DFT-PBEsol run on Eu₂HFCl₂ (P2₁/m, monoclinic), 2/2 superlattice finished: density = 6.086 g/cm³, mean distance to the nearest neighbour = 2.593 Å, lattice constant a = 6.836 Å, lattice constant b = 3.970 Å, lattice constant c = 7.940 Å, β of the conventional cell = 90.12 °